We ran optB88-vdW on an As dopant on a Mo site (AsMo) in tetragonal strontium molybdate (1/4 substitution) (remark: doubtful: it includes the strain energy of another functional's geometry) and found that its energy of substitution is 6.3 eV. When a Si dopant on a Ga site (SiGa) (site 2 of 2) in orthorhombic Ga3AlAs4 in Pmm2 (1/12 substitution) is calculated with LDA (remark: doubtful), the energy of substitution is 1.5 eV. We ran HSE06 on a Pb dopant on a Hf site (PbHf) (site 2 of 2) in trigonal Hf3Ta2NbC6 in P-3m1 (1/9 substitution) and found that its energy of substitution is 8.9 eV. We ran GGA-PBEsol on a S dopant on an O site (SO) (2-fold site) in cubic indium germanate (In2Ge2O7) in Fd-3m (1/28 substitution) and found that its energy of substitution is 3.7 eV. We ran r2SCAN+D3(BJ) on a Lu dopant on a Cd site (LuCd) in wurtzite cadmium sulphide in P63mc (1/18 substitution) (remark: doubtful) and found that its energy of substitution is -1.7 eV. We ran GGA-PBEsol on a S dopant on an O site (SO) (next to 2 Ta) in trigonal NaBa3Ta2O9 in P-3m1 (1/18 substitution) and found that its energy of substitution is 2.6 eV. When a Bi dopant on a Si site (BiSi) in monoclinic ZnTiSiO5 in Cc (1/4 substitution) is calculated with GGA-PBEsol, the energy of substitution is 7.4 eV. When a Mg dopant on a Cd site (MgCd) in α-cadmium diphosphide (1/8 substitution) is calculated with r²SCAN, the energy of substitution is -0.8 eV. We ran HSE06 on a Si dopant on an In site (SiIn) in tetragonal Mg2AgInTe4 in I-42m (1/4 substitution) (remark: doubtful: it includes the strain energy of another functional's geometry) and found that its energy of substitution is 2.2 eV. When a Pb dopant on an Al site (PbAl) in tetragonal Cu2ZnAlSe4 in I-42m (1/4 substitution) is calculated with HSE06, the energy of substitution is 1.6 eV. We ran PET-MAD-S 1.6 (machine-learned potential) on an Y dopant on an In site (YIn) in orthorhombic lanthanum indate (1/8 substitution) and found that its energy of substitution is -4.8 eV. We ran r2SCAN+rVV10 on a Bi dopant on a Se site (BiSe) (site 1 of 3) in monoclinic ZrSn3Se8 in P2/m (1/16 substitution) (remark: doubtful: it includes the strain energy of another functional's geometry) and found that its energy of substitution is 1.7 eV. We ran GGA-PBEsol on an I dopant on a Cl site (ICl) in monoclinic Cs4HClBr2 in P2/m (1/4 substitution) and found that its energy of substitution is 0.9 eV. When an In dopant on a Sn site (InSn) in trigonal Hf2SnS3Se3 in P3m1 (1/4 substitution) is calculated with LDA (remark: doubtful: it includes the strain energy of another functional's geometry), the energy of substitution is 0.5 eV. We ran optB86b-vdW on a Br dopant on a Te site (BrTe) (next to 2 Sb and 1 Sc) in triclinic ScSbSe2Te in P1 (1/6 substitution) (remark: doubtful: it includes the strain energy of another functional's geometry) and found that its energy of substitution is -0.2 eV. We ran HSE06 on Mn substituting for Ti in TiCo2NiSi5 in P3m1 (1 in 4) (remark: doubtful: it includes the strain energy of another functional's geometry) and found that its energy of substitution is 1.6 eV. We ran OFR2 on an Al dopant on a B site (AlB) in hexagonal Nb5BSi3 in P63/mcm (1/4 substitution) (remark: doubtful: it includes the strain energy of another functional's geometry) and found that its energy of substitution is 2.3 eV. We ran MACE-MPA-0 (machine-learned potential) on P substituting for Te in TeO3 in R-3c (1 in 8) and found that its energy of substitution is -0.2 eV. We ran r²SCAN on Zn substituting for Al (next to 1 As and 3 P) in Al4PAsSb2 in R3m (1 in 16) and found that its energy of substitution is 0.8 eV. When Pd substituting for Ni (next to 4 Al, 4 Ni, 2 Ru and 4 Ti) in Ti2Ru3Ni2Al3 in P4mm (1 in 8) is calculated with SevenNet-0 (machine-learned potential), the energy of substitution is -0.3 eV. We ran HSE06 on a Hg dopant on a Zn site (HgZn) in orthorhombic BaCaZnS3 in Cmcm (1/6 substitution) and found that its energy of substitution is 1.5 eV. When Ga substituting for Ge in BaAg2GeSe4 in I222 (1 in 4) is calculated with r²SCAN, the energy of substitution is -0.7 eV. When Sn substituting for Ga in Sc6InGa in P4/mmm (1 in 4) is calculated with PET-MAD-S 1.6 (machine-learned potential), the energy of substitution is -0.5 eV. We ran MACE-MPA-0 (machine-learned potential) on an Os dopant on a Fe site (OsFe) (10-fold site) in orthorhombic Fe6B2Si in Immm (1/24 substitution) and found that its energy of substitution is 0.6 eV.